Simulation summary

formula	case	functional	remark	ΔEr averaged over coverage from 0 to this value [eV]
rearranged form of bare β-Ga2O3(010), after replacing 2.9 O per nm² by S	reaction O(surface) + 1/2 S2(g) → S(surface) + 1/2 O2(g), 1.37 nm² cell	HSE06//r2SCAN+rVV10	not checked against measurements	0.39